DFT results

ZnO:Mn (P6₃mc) with [Mn] = 5.9×10²⁰ cm⁻³ (1.39% of Zn sites), neutral dopants in a periodic supercell, undoped r2SCAN lattice parameters, without SOC / DFT (r2SCAN) (remark: not checked against measurements) / doping-induced shift of the lowest level of the split valence band edge (majority spin): -0.036 eV / spectral weight, lowest split VBM level (majority spin): 86 % / doping-induced shift of the second-lowest level of the split valence band edge (majority spin): 0.830 eV / share of the valence-band-edge spectral weight in its second-lowest split component (majority spin): 9 %
heavily antimony-doped 4H-SiC (P6_3mc) with 0.781% carbon-site substitution (3.8×10²⁰ cm⁻³), neutral dopant in a periodic supercell, hexagonal site with 4 Si neighbors, undoped r2SCAN lattice parameters, 3m site symmetry, without SOC / TASK on r2SCAN geometries (remark: not checked against measurements; another form is close in energy, and other methods may prefer it; the valence band edge is ill-defined) / doping shift ΔEv of the lowest-energy component of the split VB edge: -0.065 eV / share of the valence-band-edge spectral weight in the lowest split level: 65 % / doping shift ΔEv of the second-lowest-energy component of the split VB edge: 0.319 eV / share of the valence-band-edge spectral weight in the second-lowest split level: 27 %
2H-MoS2 (P63/mmc) with N on 1.56% of the S sites (5.8×10²⁰ cm⁻³), bulk layered crystal, periodic array of neutral dopants, at the undoped r2SCAN+rVV10 lattice, no spin-orbit coupling / TASK on r2SCAN+rVV10 geometries (remark: not checked against measurements) / doping shift ΔEv of the lowest-energy component of the split VB edge: -0.604 eV / share of the valence-band-edge spectral weight in the lowest split level: 14 % / doping shift ΔEv of the second-lowest-energy component of the split VB edge: 0.140 eV / share of the valence-band-edge spectral weight in the second-lowest split level: 84 %
2H-phase WS2 (P63/mmc) with 4.17% Os-for-W substitution (dopant concentration 7.7×10²⁰ cm⁻³), bulk vdW solid, neutral dopant array, undoped-host lattice parameters from r2SCAN+rVV10, site point group mm2, SOC off / LAK on r2SCAN+rVV10 geometries (remark: not checked against measurements; the valence band edge is ill-defined) / doping shift ΔEv of the lowest-energy component of the split VB edge: -0.132 eV / share of the valence-band-edge spectral weight in the lowest split level: 74 % / doping shift ΔEv of the second-lowest-energy component of the split VB edge: 0.195 eV / share of the valence-band-edge spectral weight in the second-lowest split level: 22 %
AlP (F-43m) with a substitutional germanium concentration of 1.5×10²¹ cm⁻³ (6.25% of the phosphorus sublattice), neutral dopants in a periodic supercell, undoped r2SCAN lattice parameters, without SOC / LAK on r2SCAN geometries (remark: not checked against measurements; its carriers are neither clearly free nor bound; the valence band edge is ill-defined) / doping shift ΔEv of the lowest-energy component of the split VB edge: -0.368 eV / share of the valence-band-edge spectral weight in the lowest split level: 37 % / doping shift ΔEv of the second-lowest-energy component of the split VB edge: 0.498 eV / share of the valence-band-edge spectral weight in the second-lowest split level: 61 %
MgZnO2 (Pmc21) with 6.25% of the O sites occupied by H (2.6×10²¹ cm⁻³), ordered alloy, periodic array of neutral dopants, site beside 2 Mg and 2 Zn, at the undoped r2SCAN lattice, site symmetry m, no spin-orbit coupling / DFT (r2SCAN) (remark: not checked against measurements; another form is close in energy, and other methods may prefer it) / doping shift ΔEv of the lowest-energy component of the split VB edge: -0.532 eV / share of the valence-band-edge spectral weight in the lowest split level: 9 % / doping shift ΔEv of the second-lowest-energy component of the split VB edge: -0.097 eV / share of the valence-band-edge spectral weight in the second-lowest split level: 71 % / doping-induced shift of the third-lowest level into which the valence band edge splits: 4.878 eV / spectral weight of the third-lowest level into which the valence band edge splits: 7 %
diamond (Fd-3m) with Ga on 3.12% of the C sites (5.5×10²¹ cm⁻³), periodic array of neutral dopants, at the undoped r2SCAN lattice, no spin-orbit coupling / TASK on r2SCAN geometries (remark: not checked against measurements; its carriers are neither clearly free nor bound; the valence band edge is ill-defined) / doping shift ΔEv of the lowest-energy component of the split VB edge: -1.667 eV / share of the valence-band-edge spectral weight in the lowest split level: 26 % / doping shift ΔEv of the second-lowest-energy component of the split VB edge: 0.945 eV / share of the valence-band-edge spectral weight in the second-lowest split level: 67 %
ZnO (P63mc) with Bi on 1.39% of the Zn sites (5.9×10²⁰ cm⁻³), periodic array of neutral dopants, at the undoped r2SCAN lattice, no spin-orbit coupling / DFT (r2SCAN) (remark: not checked against measurements) / doping shift ΔEv of the lowest-energy component of the split VB edge: -0.256 eV / share of the valence-band-edge spectral weight in the lowest split level: 12 % / doping shift ΔEv of the second-lowest-energy component of the split VB edge: 0.028 eV / share of the valence-band-edge spectral weight in the second-lowest split level: 84 %
In2O3 (Ia-3) with Nb on 1.56% of the In sites (4.8×10²⁰ cm⁻³), periodic array of neutral dopants, site beside 6 O, at the undoped r2SCAN lattice, site symmetry 2, no spin-orbit coupling / TASK on r2SCAN geometries (remark: not checked against measurements) / doping shift ΔEv of the lowest-energy component of the split VB edge: -0.212 eV / share of the valence-band-edge spectral weight in the lowest split level: 19 % / doping shift ΔEv of the second-lowest-energy component of the split VB edge: -0.003 eV / share of the valence-band-edge spectral weight in the second-lowest split level: 76 %
silicon (space group Fd-3m) substitutionally doped with manganese to 7.7×10²⁰ atoms/cm³ (1.56 atomic percent), neutral dopant in a -43m configuration, repeated periodically, cell clamped at the dopant-free r2SCAN lattice, SO coupling ignored / HSE06 on r2SCAN geometries (remark: not checked against measurements; the valence band edge is ill-defined) / doping-induced shift of the lowest level of the split valence band edge (majority spin): -0.319 eV / spectral weight, lowest split VBM level (majority spin): 59 % / doping-induced shift of the second-lowest level of the split valence band edge (majority spin): 0.882 eV / share of the valence-band-edge spectral weight in its second-lowest split component (majority spin): 38 %
Ce_Zn-doped Zn2SnO4 (P4122) at 12.5% site fraction, 3.1×10²¹ Ce/cm³, neutral impurity under periodic boundary conditions, site surrounded by 4 O, cell held at the undoped r2SCAN lattice, without spin-orbit coupling / DFT (r2SCAN) (remark: not checked against measurements) / doping-induced shift of the lowest level of the split valence band edge (majority spin): -0.370 eV / spectral weight, lowest split VBM level (majority spin): 8 % / doping-induced shift of the second-lowest level of the split valence band edge (majority spin): -0.283 eV / share of the valence-band-edge spectral weight in its second-lowest split component (majority spin): 18 % / shift on doping of the third level from the bottom of the split valence band edge, spin majority: -0.211 eV / percentage spectral weight of the third-lowest split VBM level, majority-spin channel: 7 %
cubic BN (F-43m) with Zn at 1.56% of the B positions and a dopant density of 1.3 × 10²¹ /cm³, neutral dopants in a periodic supercell, undoped r2SCAN lattice parameters, without SOC / LAK on r2SCAN geometries (remark: not checked against measurements; its carriers are neither clearly free nor bound; the valence band edge is ill-defined) / doping-induced shift of the lowest level of the split valence band edge (majority spin): -0.349 eV / spectral weight, lowest split VBM level (majority spin): 40 % / doping-induced shift of the second-lowest level of the split valence band edge (majority spin): 0.266 eV / share of the valence-band-edge spectral weight in its second-lowest split component (majority spin): 56 %
Ge-doped InGaZnO4 (R3m, 25% of Zn sites substituted, 3.1×10²¹ cm⁻³), Ga/Zn layer-ordered crystal, periodic neutral dopants on Cs sites, pristine r2SCAN cell, no SOC / LAK on r2SCAN geometries (remark: not checked against measurements; the host is distorted throughout the cell; the valence band edge is ill-defined) / doping shift ΔEv of the lowest-energy component of the split VB edge: -1.256 eV / share of the valence-band-edge spectral weight in the lowest split level: 9 % / doping shift ΔEv of the second-lowest-energy component of the split VB edge: -0.401 eV / share of the valence-band-edge spectral weight in the second-lowest split level: 11 % / doping-induced shift of the third-lowest level into which the valence band edge splits: 0.035 eV / spectral weight of the third-lowest level into which the valence band edge splits: 10 %
3C polytype of SiC (F-43m) with beryllium substituting for 3.12% of the carbon at a dopant density of 1.5×10²¹ cm⁻³, neutral dopant in a -42m configuration, repeated periodically, cell clamped at the dopant-free r2SCAN lattice, SO coupling ignored / TASK on r2SCAN geometries (remark: not checked against measurements; another form is close in energy, and other methods may prefer it; the valence band edge is ill-defined) / doping-induced shift of the lowest level of the split valence band edge (majority spin): -0.336 eV / spectral weight, lowest split VBM level (majority spin): 61 % / doping-induced shift of the second-lowest level of the split valence band edge (majority spin): 0.755 eV / share of the valence-band-edge spectral weight in its second-lowest split component (majority spin): 13 % / shift on doping of the third level from the bottom of the split valence band edge, spin majority: 0.834 eV / percentage spectral weight of the third-lowest split VBM level, majority-spin channel: 24 %
diamond (Fd-3m) with Te on 3.12% of the C sites (5.5×10²¹ cm⁻³), periodic array of neutral dopants, at the undoped r2SCAN lattice, site symmetry 3m, no spin-orbit coupling / DFT (r2SCAN) (remark: not checked against measurements; another form is close in energy, and other methods may prefer it; its carriers are neither clearly free nor bound) / doping shift ΔEv of the lowest-energy component of the split VB edge: 0.082 eV / share of the valence-band-edge spectral weight in the lowest split level: 55 % / doping shift ΔEv of the second-lowest-energy component of the split VB edge: 0.185 eV / share of the valence-band-edge spectral weight in the second-lowest split level: 28 %
P63mc AlN containing 1.3×10²¹ cm⁻³ of C_Al substitutional defects (2.78% of Al sites), dopants neutral and periodically arranged, cell fixed at undoped r2SCAN, Wyckoff site symmetry m, no SOC / LAK on r2SCAN geometries (remark: not checked against measurements) / energy of the lowest minority-spin VBM-derived level relative to the undoped VBM: -0.385 eV / minority-spin spectral weight carried by the lowest level arising from the splitting of the valence band maximum (VBM): 12 % / ΔE on doping, 2nd-lowest split VBM level (minority spin): 0.051 eV / minority-spin spectral weight carried by the second-lowest level arising from the splitting of the valence band maximum (VBM): 79 %
BAs (F-43m) with a substitutional cadmium concentration of 2.3×10²¹ cm⁻³ (6.25% of the boron sublattice), neutral dopants in a periodic supercell, undoped r2SCAN lattice parameters, without SOC / DFT (r2SCAN) (remark: not checked against measurements) / doping shift ΔEv of the lowest-energy component of the split VB edge: -1.148 eV / share of the valence-band-edge spectral weight in the lowest split level: 25 % / doping shift ΔEv of the second-lowest-energy component of the split VB edge: 0.549 eV / share of the valence-band-edge spectral weight in the second-lowest split level: 68 %
SiGe (F-43m) with Tl replacing 1.56% of the Si atoms (3.7×10²⁰ cm⁻³), non-SOC calculation, ordered alloy host at its undoped r2SCAN lattice constants, periodic neutral impurity array / TASK on r2SCAN geometries (remark: not checked against measurements) / doping shift ΔEv of the lowest-energy component of the split VB edge: -0.454 eV / share of the valence-band-edge spectral weight in the lowest split level: 18 % / doping shift ΔEv of the second-lowest-energy component of the split VB edge: 0.159 eV / share of the valence-band-edge spectral weight in the second-lowest split level: 81 %
MgZnO2 (Pmc21) with Zr on 3.12% of the Mg sites (6.6×10²⁰ cm⁻³), ordered alloy, periodic array of neutral dopants, at the undoped r2SCAN lattice, no spin-orbit coupling / DFT (r2SCAN) (remark: not checked against measurements) / doping shift ΔEv of the lowest-energy component of the split VB edge: -0.054 eV / share of the valence-band-edge spectral weight in the lowest split level: 28 % / doping shift ΔEv of the second-lowest-energy component of the split VB edge: 0.033 eV / share of the valence-band-edge spectral weight in the second-lowest split level: 56 %
P63mc GaN containing 2.7×10²¹ cm⁻³ of As_N substitutional defects (6.25% of N sites), neutral dopants in a periodic supercell, undoped r2SCAN lattice parameters, without SOC / TASK on r2SCAN geometries (remark: not checked against measurements; the valence band edge is ill-defined) / doping shift ΔEv of the lowest-energy component of the split VB edge: -0.233 eV / share of the valence-band-edge spectral weight in the lowest split level: 61 % / doping shift ΔEv of the second-lowest-energy component of the split VB edge: 1.226 eV / share of the valence-band-edge spectral weight in the second-lowest split level: 30 %
SiGe (F-43m) with O replacing 3.12% of the Ge atoms (7.3×10²⁰ cm⁻³), ordered alloy, periodic array of neutral dopants, at the undoped r2SCAN lattice, site symmetry mm2, no spin-orbit coupling / TASK on r2SCAN geometries (remark: not checked against measurements) / doping shift ΔEv of the lowest-energy component of the split VB edge: -0.258 eV / share of the valence-band-edge spectral weight in the lowest split level: 19 % / doping shift ΔEv of the second-lowest-energy component of the split VB edge: -0.186 eV / share of the valence-band-edge spectral weight in the second-lowest split level: 29 % / doping-induced shift of the third-lowest level into which the valence band edge splits: 0.033 eV / spectral weight of the third-lowest level into which the valence band edge splits: 30 %
MgZnO2 (Pmc21) with 12.5% of the Zn sites occupied by Ga (2.6×10²¹ cm⁻³), non-SOC calculation, ordered alloy host at its undoped r2SCAN lattice constants, periodic neutral impurity array / LAK on r2SCAN geometries (remark: not checked against measurements) / doping shift ΔEv of the lowest-energy component of the split VB edge: -0.481 eV / share of the valence-band-edge spectral weight in the lowest split level: 10 % / doping shift ΔEv of the second-lowest-energy component of the split VB edge: -0.066 eV / share of the valence-band-edge spectral weight in the second-lowest split level: 78 %
3C polytype of SiC (F-43m) with magnesium substituting for 6.25% of the carbon at a dopant density of 3.0×10²¹ cm⁻³, neutral dopant in a 3m configuration, repeated periodically, cell clamped at the dopant-free r2SCAN lattice, SO coupling ignored / TASK on r2SCAN geometries (remark: not checked against measurements; another form is close in energy, and other methods may prefer it) / doping shift ΔEv of the lowest-energy component of the split VB edge: -0.375 eV / share of the valence-band-edge spectral weight in the lowest split level: 38 % / doping shift ΔEv of the second-lowest-energy component of the split VB edge: -0.289 eV / share of the valence-band-edge spectral weight in the second-lowest split level: 24 % / doping-induced shift of the third-lowest level into which the valence band edge splits: 1.530 eV / spectral weight of the third-lowest level into which the valence band edge splits: 12 %